PBE0-D3(BJ)/SMD//B3LYP-D4 run on the aqueous cleavage of the Ge-Ge bond of GeH(GeH3)2-GeH3 (a cluster model of germanium) by F⁻ with NH4⁺, 3 further explicit waters, etchant at 1 mol/L, its parts already together, direct path with no adduct (remark: this method missed its lab check; the change with temperature is unreliable; ωB97M-V's barriers for Ge and SiGe are far above those from measured etch rates) finished: lg(k/s⁻¹) per bond from Eyring theory at 80 °C and c(preassociated etchant) = 1 mol/L = -12.7
PBE0-D3(BJ)/SMD//B3LYP-D4 run on aqueous cleavage of the Si-N bond of SiCl(OH)2-NHSiH3 (a cluster model of nitride with leftover Cl) by H3PO4 with H3O⁺, 3 further explicit waters, etchant at 1 mol/L, its parts already together, associative path (remark: this method missed its lab check; the change with temperature is unreliable; ωB97M-V's Si-N barriers are far below those from measured etch rates) finished: lg(k/s⁻¹) per bond from Eyring theory at 80 °C and c(preassociated etchant) = 1 mol/L = 5.7, lg(k/s⁻¹) per bond from Eyring theory at 160 °C and c(preassociated etchant) = 1 mol/L = 5.0
ωB97M-V/C-PCM//B3LYP-D4 run on HfF3-NHHf(OH)3 + H2O reaction (aq, Hf–N cleavage, cluster model of oxidized Hf nitride surface), 3 further explicit waters, in pure water, hydrolysis (remark: this method missed its lab check; the change with temperature is unreliable; the metal has fewer neighbors than in many solids, so may react far more easily than its film; the metal may hold too few waters; ωB97M-V's barriers on metals are below measured ones; forms with a further bridge, which can be much lower, were left out) finished: log10 of the per-bond transition state theory rate in s⁻¹ at 80 °C in pure H2O = 2.3, log10 of the per-bond transition state theory rate in s⁻¹ at 160 °C in pure H2O = 4.5
r2SCAN-D4/SMD//B3LYP-D4 run on Si–N bond cleavage in Si(CH3)2(NH2)-NHSiH3 (SiCN cluster model) by two HF molecules in aqueous solution, 3 further explicit waters, etchant at 1 mol/L, its parts already together, associative path (remark: this method missed its lab check; the change with temperature is unreliable; ωB97M-V's Si-N barriers are far below those from measured etch rates) finished: lg(k/s⁻¹) per bond from Eyring theory at 80 °C and c(preassociated etchant) = 1 mol/L = 7.3
PBE0-D3(BJ)/SMD//B3LYP-D4 run on the aqueous oxidation of the Si-H bond of Si(OH)-H on an edge of a ten-atom cage cut from silicon and capped with H, as on a (100) face (a cluster model of silicon) by H2O2 with HF, 3 further explicit waters, etchant at 1 mol/L, its parts already together, multistep oxidation (remark: this method missed its lab check; the change with temperature is unreliable) finished: lg(k/s⁻¹) per bond from Eyring theory at 80 °C and c(preassociated etchant) = 1 mol/L = -1.5
LC-ωPBE-D3(BJ)/SMD//B3LYP-D4 run on wet-chemical scission of the tin silicate model compound SnF3–OSi(OH)3 at its Sn–O linkage by HF combined with H3O⁺ in aqueous medium, 3 further explicit waters, etchant at 1 mol/L, its parts already together, a path on which the metal first binds the new group (remark: this method missed its lab check; the change with temperature is unreliable; the metal has fewer neighbors than in many solids, so may react far more easily than its film; the metal may hold too few waters; ωB97M-V's barriers on metals are below measured ones; forms with a further bridge, which can be much lower, were left out) finished: lg(k/s⁻¹) per bond from Eyring theory at 80 °C and c(preassociated etchant) = 1 mol/L = 7.0
ωB97M-V/C-PCM//B3LYP-D4 run on the aqueous cleavage of the Ge-Ge bond of GeH2(GeH3)-GeH3 (a cluster model of germanium) by F⁻, 4 further explicit waters, etchant at 1 mol/L, direct path with no adduct (remark: this method missed its lab check; the change with temperature is unreliable; ωB97M-V's barriers for Ge and SiGe are far above those from measured etch rates) finished: log10 of the per-bond transition state theory rate in s⁻¹ at 80 °C in 1 M etchant = -10.0
PBE0-D3(BJ)/SMD//B3LYP-D4 run on aqueous-phase Si–N bond breaking by H3PO4 in silicon nitride modeled by the SiF3-NHSiH3 cluster, 6 further explicit waters, etchant at 1 mol/L, associative path (remark: this method missed its lab check; the change with temperature is unreliable; ωB97M-V's Si-N barriers are far below those from measured etch rates) finished: log10 of the per-bond transition state theory rate in s⁻¹ at 80 °C in 1 M etchant = 5.7, log10 of the per-bond transition state theory rate in s⁻¹ at 160 °C in 1 M etchant = 5.3
ωB97M-V/C-PCM//B3LYP-D4 run on Si(SiH3)F2-H + HF + H3O⁺ (aq), Si-H bond cleavage (Si cluster), 3 further explicit waters, etchant at 1 mol/L, its parts already together, associative path (remark: this method missed its lab check; the change with temperature is unreliable) finished: lg(k/s⁻¹) per bond from Eyring theory at 80 °C and c(preassociated etchant) = 1 mol/L = -0.4
LC-ωPBE-D3(BJ)/SMD//B3LYP-D4 run on the aqueous cleavage of the Si-F bond of Si(OH)3-F by acid hydrolysis with H3O⁺, 1 further explicit water, etchant at 1 mol/L, associative path (remark: this method missed its lab check; the change with temperature is unreliable; with so few waters the barrier may be far off) finished: log10 of the per-bond transition state theory rate in s⁻¹ at 80 °C in 1 M etchant = -5.3, log10 of the per-bond transition state theory rate in s⁻¹ at 160 °C in 1 M etchant = -3.3
PBE0-D3(BJ)/SMD//B3LYP-D4 run on aqueous cleavage of the Ge-Ge bond of GeH3-GeH3 (a cluster model of germanium) by NH2O⁻, 3 further explicit waters, etchant at 1 mol/L, direct path with no adduct (remark: this method missed its lab check; the change with temperature is unreliable; ωB97M-V's barriers for Ge and SiGe are far above those from measured etch rates) finished: log10 of the per-bond transition state theory rate in s⁻¹ at 80 °C in 1 M etchant = -6.1
r2SCAN-D4/SMD//B3LYP-D4 run on breaking of the Cd-Se bond in a cluster model of CdSe, Cd(OH)(H2O)2-SeH, on reaction with HCl in the aqueous phase, 3 further explicit waters, etchant at 1 mol/L, its parts already together, a path on which the metal first binds the new group (remark: this method missed its lab check; the change with temperature is unreliable; the metal has fewer neighbors than in many solids, so may react far more easily than its film; the metal may hold too few waters; ωB97M-V's barriers on metals are below measured ones) finished: lg(k/s⁻¹) per bond from Eyring theory at 80 °C and c(preassociated etchant) = 1 mol/L = 5.5
r2SCAN-D4/SMD//B3LYP-D4 run on the aqueous cleavage of the Si-H bond of SiH(OH)2-H by F⁻, 3 further explicit waters, etchant at 1 mol/L, associative path (remark: this method missed its lab check; the change with temperature is unreliable) finished: log10 of the per-bond transition state theory rate in s⁻¹ at 80 °C in 1 M etchant = 2.7
ωB97M-V/C-PCM//B3LYP-D4 run on Nb-O bond breaking by H2O2(aq), without O-O scission, in Nb2O5 modeled as a NbO(OH)2-ONbO(OH)2 cluster, 3 further explicit waters, etchant at 1 mol/L, a path on which the metal first binds the new group (remark: this method missed its lab check; the change with temperature is unreliable; another path, with a much lower barrier, may be taken instead; rough, as its top isn't a saddle; the metal has fewer neighbors than in many solids, so may react far more easily than its film; the metal may hold too few waters; ωB97M-V's barriers on metals are below measured ones; forms with a further bridge, which can be much lower, were left out) finished: log10 of the per-bond transition state theory rate in s⁻¹ at 80 °C in 1 M etchant = 6.2
ωB97M-V/C-PCM//B3LYP-D4 run on the aqueous cleavage of the Si-Cl bond of Si(SiH3)3-Cl (a cluster model of silicon after a halogen's etch) by acid hydrolysis with H3O⁺, 6 further explicit waters, etchant at 1 mol/L, direct path with no adduct (remark: this method missed its lab check; the change with temperature is unreliable; probably too high, as the hydronium must stay beside the bond) finished: log10 of the per-bond transition state theory rate in s⁻¹ at 80 °C in 1 M etchant = 2.3, log10 of the per-bond transition state theory rate in s⁻¹ at 160 °C in 1 M etchant = 2.5
PBE0-D3(BJ)/SMD//B3LYP-D4 run on aqueous oxidation of the Si-H bond of Si-H at a corner of a ten-atom cage cut from silicon and capped with H, as on a (111) face (a cluster model of silicon) by H2SO5, 3 further explicit waters, etchant at 1 mol/L, its parts already together, one-step oxidation (remark: this method missed its lab check; the change with temperature is unreliable; B3LYP-D4 and ωB97M-V disagree, so the saddle may be misplaced) finished: lg(k/s⁻¹) per bond from Eyring theory at 80 °C and c(preassociated etchant) = 1 mol/L = -3.5, lg(k/s⁻¹) per bond from Eyring theory at 130 °C and c(preassociated etchant) = 1 mol/L = -2.5
r2SCAN-D4/SMD//B3LYP-D4 run on the aqueous cleavage of the Ge-Cl bond of Ge(OH)3-Cl by HCl, 3 further explicit waters, etchant at 1 mol/L, its parts already together, associative path (remark: this method missed its lab check; the change with temperature is unreliable) finished: lg(k/s⁻¹) per bond from Eyring theory at 80 °C and c(preassociated etchant) = 1 mol/L = 8.4
LC-ωPBE-D3(BJ)/SMD//B3LYP-D4 run on aqueous oxidation of the Si-Si bond of Si(OH)-Si at a corner of a ten-atom cage cut from silicon and capped with H, as on a (111) face (a cluster model of silicon) by peracetic acid with HF, 3 further explicit waters, etchant at 1 mol/L, its parts already together, multistep oxidation (remark: this method missed its lab check; the change with temperature is unreliable) finished: lg(k/s⁻¹) per bond from Eyring theory at 80 °C and c(preassociated etchant) = 1 mol/L = -4.6
ωB97M-V/C-PCM//B3LYP-D4 run on Ge-Ge oxidation in GeH(GeH3)(SiH3)-GeH3 (SiGe model cluster) by H2O2(aq), 3 further explicit waters, etchant at 1 mol/L, one-step oxidation (remark: this method missed its lab check; ωB97M-V's barriers for Ge and SiGe are far above those from measured etch rates) finished: log10 of the per-bond transition state theory rate in s⁻¹ at 25 °C in 1 M etchant = -18.0
r2SCAN-D4/SMD//B3LYP-D4 run on hydrolysis of the In–O bond in the In2O3 cluster model InF2(H2O)-OIn(OH)2(H2O) by H2O in aqueous solution, 3 further explicit waters, in pure water, hydrolysis (remark: this method missed its lab check; the change with temperature is unreliable; the metal has fewer neighbors than in many solids, so may react far more easily than its film; the metal may hold too few waters; ωB97M-V's barriers on metals are below measured ones; forms with a further bridge, which can be much lower, were left out) finished: log10 of the per-bond transition state theory rate in s⁻¹ at 80 °C in pure H2O = 6.6, log10 of the per-bond transition state theory rate in s⁻¹ at 160 °C in pure H2O = 7.7
r2SCAN-D4/SMD//B3LYP-D4 run on the aqueous cleavage of the Ga-N bond of Ga(OH)F(H2O)-NHGa(OH)2(H2O) (a cluster model of GaN) by HF with H3O⁺, 3 further explicit waters, etchant at 1 mol/L, its parts already together, a path on which the metal first binds the new group (remark: this method missed its lab check; the change with temperature is unreliable; the metal has fewer neighbors than in many solids, so may react far more easily than its film; the metal may hold too few waters; ωB97M-V's barriers on metals are below measured ones; forms with a further bridge, which can be much lower, were left out) finished: lg(k/s⁻¹) per bond from Eyring theory at 80 °C and c(preassociated etchant) = 1 mol/L = 1.9
r2SCAN-D4/SMD//B3LYP-D4 run on HF2⁻ attack on a Si(OSiH3)(OH)2-OSiH3 cluster representing SiO2 with Si–O bond rupture in aqueous medium, no further explicit waters, etchant at 1 mol/L, associative path (remark: this method missed its lab check; the change with temperature is unreliable; with so few waters the barrier may be far off) finished: log10 of the per-bond transition state theory rate in s⁻¹ at 80 °C in 1 M etchant = 7.0
LC-ωPBE-D3(BJ)/SMD//B3LYP-D4 run on Si-H bond oxidation by aqueous peracetic acid (Si cluster model SiH(SiH3)(OH)-H), 3 further explicit waters, etchant at 1 mol/L, multistep oxidation (remark: this method missed its lab check; the change with temperature is unreliable) finished: log10 of the per-bond transition state theory rate in s⁻¹ at 80 °C in 1 M etchant = -5.5
LC-ωPBE-D3(BJ)/SMD//B3LYP-D4 run on breaking of the Si-Ge bond in a cluster model of SiGe, Si(OH)F2-GeH3, on reaction with HF in the aqueous phase, 3 further explicit waters, etchant at 1 mol/L, associative path (remark: this method missed its lab check; the change with temperature is unreliable; ωB97M-V's barriers for Ge and SiGe are far above those from measured etch rates) finished: log10 of the per-bond transition state theory rate in s⁻¹ at 80 °C in 1 M etchant = -2.6